Calculated properties

Compound, Symmetry, System, Theory, Remark, Result
H absorbed interstitially just under the (110) surface of Mo, -, "H coverage 10.7 atoms/nm² (6 per cell), most weakly bound atom at its most stable site 2.15–4.3 Å below the surface, the rest staying adsorbed", rev-vdW-DF2, -, "largest H-induced displacement of a host atom (all H atoms in the cell combined) 0.12 Å; E_strain of the host lattice (whole cell, due to all H atoms) 0.30 eV"
SiH3N(C(CH3)(NCH3))(CH3) adsorbed on Ni/Si-terminated NiSi(010) (axes b < a < c), -, -, optB88-vdW//rev-vdW-DF2, the same calculation in rev-vdW-DF2 missed its lab check on binding energies, harmonic Gibbs free energy of adsorption at 10 Pa and 200 °C -0.38 eV; harmonic Gibbs free energy of adsorption at 10 Pa and 300 °C -0.04 eV; harmonic Gibbs free energy of adsorption at 10 Pa and 400 °C 0.29 eV
amorphous InGaZnO4, -, "O atom (bonded to 1 In and 2 Ga; 3.20 Å from the defect) at interstitial H (charge +1; as a hydroxyl; nearest metals Zn at 2.2 Å, Ga at 2.4 Å, In at 2.7 Å, Ga at 2.8 Å and In at 2.9 Å)", HSE06 on r²SCAN geometries, such values missed their lab check; a learned potential made the glass, ¹⁷O quadrupole coupling constant (C_Q) 5.41 MHz
α-quartz SiO2, P3221, "interstitial Li, in the lowest form on its migration path", PBEsol, not checked against measurements, "lowest eigenvalue of the elastic dipole tensor in charge state +1, with the Fermi level at the VBM (positive for lattice expansion) 0.0 eV; second-largest principal value of the elastic dipole tensor P_ij at q = +1 with the Fermi level at the valence band edge (positive sign for expansion) 0.8 eV; largest principal elastic dipole component, q = +1, Fermi level referenced to and set at the VBM (positive sign for lattice dilation) 1.9 eV"
amorphous GaZnO_x (Ga/Zn = 5/1), -, "O atom (bonded to 3 Ga; 3.06 Å from the defect) at interstitial H (charge -1; as H on metal; nearest metals Ga at 1.6 Å, Ga at 2.4 Å, Ga at 2.9 Å, Ga at 3.0 Å and Zn at 3.1 Å)", r2SCAN, "not checked against measurements; a learned potential made the glass; usually not the lowest form at this charge; without the cell's charged background, about 0.2 eV higher per unit of positive charge; with the core hole its sign may differ", "ΔE_B(O 1s, initial state) with respect to the pristine-film O average 0.00 eV; initial-state ΔBE(O 1s) vs. the same atom without the defect -0.04 eV"
gas-phase dissociative electron attachment e⁻ + WF5(NEt2) → WF4(NEt2) + F⁻, -, -, PBE0-D3(BJ)//ωB97X-D3(BJ), not checked against measurements, thermochemical threshold at 0 K 1.18 eV
gaseous NiMe⁻, -, "triplet, anion of: methylnickel", r²SCAN-D4//ωB97X-D3(BJ), "the singlet is spin-contaminated, so the true gap is probably about twice this; a ground state's spin is unsure", electronic energy of the singlet state with respect to the triplet state 0.12 eV
shorted MIM capacitor with a monoclinic (P21/c) ZrO2(001) dielectric and Ru(0001) electrodes, -, "8 cation planes thick, clamped to the polar phase's lattice, twofold axis a along the polar phase's long axis, hcp Ru strained to fit the film, abrupt single-domain model, at the wider of its two interfaces", r²SCAN+rVV10, not checked against measurements; the electrode is strained by up to 5.5%, distance between the film's outermost cation plane and the first electrode plane 2.80 Å; electrode rumpling (first atomic layer) 0.25 Å; areal Bader charge density of the nearer half of the electrode 0.57 e/nm²; average Bader charge of the film's outermost O atoms -1.23 e; maximum height of the film's O atoms above its outermost cation plane 1.08 Å
dissociation of adsorbed CH3O into adsorbed CH3 and O on Ni(111), -, -, r²SCAN+rVV10//rev-vdW-DF2, the same calculation in rev-vdW-DF2 missed its lab check, transition-state energy relative to the adsorbed reactant 1.55 eV
P42/nmc tetragonal HfO2 containing 6.25% silicon on the metal sites, -, "on a (111) polar-phase template at +1% epitaxial strain, in its own energetically favored orientation, one Hf30Si2O64 quasirandom configuration", r²SCAN+rVV10, "the tetragonal cell is distorted, and is tetragonal only on average", average QTAIM atomic charge of Si 3.31 e; average QTAIM atomic charge of Hf 2.74 e; average QTAIM atomic charge of O -1.39 e
gaseous YCp3, -, -, PBE0-D3(BJ), -, "molecular dipole 0.00 D; highest occupied molecular orbital eigenvalue, ε_HOMO -5.59 eV; calculated HOMO-LUMO separation 4.24 eV; vibrational zero-point energy 661.1 kJ mol⁻¹; entropy at 298 K and standard pressure 484 J/(mol K); harmonic wavenumber of the strongest infrared band 793 cm-1"
conversion of adsorbed CH3C(O)CHCHCHCH and adsorbed oxygen into adsorbed CH3C(O)CHCHCHC and adsorbed OH on Rh(211), -, -, rev-vdW-DF2, not checked against measurements, reaction energy for separately adsorbed reactants and products -0.71 eV